Pb$_4$Mn (Fmmm); r²SCAN (remark: not the ground state); formation energy: 0.12 eV/atom
ordered VSe$_{0.25}$Te$_{1.75}$ (P3m1); rev-vdW-DF2; formation energy: -0.34 eV/atom
LuClAt$_2$ (R3m); rev-vdW-DF2; formation energy: -1.46 eV/atom
Au$_2$Mg$_2$Ca (I4/mmm); MACE-MPA-0 (machine-learned potential); formation energy: -0.62 eV/atom
Pt$_2$ZrSe$_6$ (P$\bar{3}$1m); r2SCAN+D3(BJ); formation energy: -0.72 eV/atom
Ti3SiGe (Cmcm); r2SCAN+SOC; formation energy: -0.46 eV/atom
AuS$_2$Br (C222$_1$); r2SCAN+D3(BJ); formation energy: -0.21 eV/atom
LiYBr4 (P2/m); PET-OMAD-S+D3(BJ) (machine-learned potential); formation energy: -2.02 eV/atom
BiLa$_4$Te$_3$ (Cmmm); PET-MAD-S 1.6 (machine-learned potential); formation energy: -1.73 eV/atom
Hf6MnAs2 (P-62m); PET-OMat-S (machine-learned potential); formation energy: -0.58 eV/atom
AuAg$_3$La$_2$ (Pmm2); AM05 (remark: doubtful: it includes the strain energy of another functional's geometry); formation energy: -0.39 eV/atom
AlInPSb (P$\bar{4}$m2); r²SCAN; formation energy: -0.32 eV/atom
Nb$_2$HfP (Cmcm); BEEF-vdW; formation energy: -0.77 eV/atom
NbTiSr$_2$O$_6$ (Fm$\bar{3}$m); PBEsol; formation energy: -3.15 eV/atom
Cu$_8$Hg (I4/mmm); LDA (remark: doubtful: it includes the strain energy of another functional's geometry); formation energy: 0.05 eV/atom
Sn$_2$TaSc$_3$ (P$\bar{3}$m1); revTPSS (remark: doubtful: it includes the strain energy of another functional's geometry); formation energy: -0.48 eV/atom
BaSr3O3 (Ima2); PBEsol+D3 (remark: doubtful: it includes the strain energy of another functional's geometry); formation energy: -2.38 eV/atom
Sn$_2$Zr$_2$S$_7$Se (Cm); AM05 (remark: doubtful: it includes the strain energy of another functional's geometry); formation energy: -0.90 eV/atom
WCdZnCaO$_6$ (R3); SCAN (remark: doubtful: it includes the strain energy of another functional's geometry); formation energy: -2.22 eV/atom
Mo$_7$Cu (P4/mmm); MACE-MPA-0 (machine-learned potential); formation energy: 0.16 eV/atom
CaMgMn4O10 (Amm2); HSE06 (remark: not the ground state); formation energy: -1.72 eV/atom
SnAl$_2$ZnN$_4$ (P1); HSE06; formation energy: -0.67 eV/atom
Pd$_2$HfCd (Fm$\bar{3}$m); r2SCAN-L; formation energy: -0.56 eV/atom
Mg2ZnS2Te (Cmc21); HSE06; formation energy: -1.18 eV/atom
CaCu3Si2 (P63/mmc); BEEF-vdW (remark: doubtful: it includes the strain energy of another functional's geometry); formation energy: -0.19 eV/atom
AlSnF$_5$ (Immm); rSCAN (remark: doubtful: it includes the strain energy of another functional's geometry); formation energy: -3.20 eV/atom
Ni$_7$PdGe$_4$ (P$\bar{3}$m1); MACE-MPA-0 (machine-learned potential); formation energy: -0.29 eV/atom
ZnMg$_4$S$_4$Se (P1); r²SCAN; formation energy: -1.48 eV/atom
CsCuF6 (R-3); PBEsol; formation energy: -1.41 eV/atom
GaAl$_2$Pd$_3$Zr$_3$ (Ama2); PBEsol; formation energy: -0.78 eV/atom
TaHf$_2$C$_2$N (Imm2); MS-PBEl (remark: doubtful: it includes the strain energy of another functional's geometry); formation energy: -1.09 eV/atom
Au8AgSi2 (C2/m); BLYP (remark: doubtful: it includes the strain energy of another functional's geometry); formation energy: 0.23 eV/atom